α-copper(II) orthovanadate (No. 2), oxygen-site chlorine (Cl_O) (site 2 of 4), sublattice concentration 1/16; PBEsol; substitution energy E_sub 1.5 eV